DFT results

monoclinic cobalt metagermanate in #15
functional: r²SCAN+U
mean electron mass: 0.36 m_e

monoclinic Bi4MnS7 (bismuth manganese sulfide) in #12
functional: DFT-HSE06
mean electron mass: 0.24 m_e

triclinic LaAg2MnCl8 (lanthanum silver manganese chloride) in #2
functional: r²SCAN+U+rVV10
mean electron mass: 5.60 m_e

triclinic Cu2Br13 (copper bromide) in #2
functional: r²SCAN+rVV10
mean electron mass: 9.40 m_e